Calculated properties

optPBE-vdW run on (001)-oriented N₄TaZr₄ surface [I4/m], film 6.9 angstroms in thickness finished: DOS within ~0.2 eV of E_F = 0.520 states/eV per atom